| crystal | symmetry | case | method | remark | highest zone-center phonon frequency [cm⁻¹] |
|---|---|---|---|---|---|
| L12 TiRh3 | - | +3% uniaxial deformation along [001] | PET-OMAD-S (machine-learned potential) | without LO-TO splitting | 220 |
| LaMg | Cmcm | - | DFT (r2SCAN) | without LO-TO splitting | 245 |
| trigonal TiAlSi | P3_212, no. 153 | - | PET-OMat-S (machine-learned potential) | without LO-TO splitting | 375 |
| tetragonal AgIn3Sb2Te2 | P-4m2, no. 115 | - | optB88-vdW | without LO-TO splitting | 173 |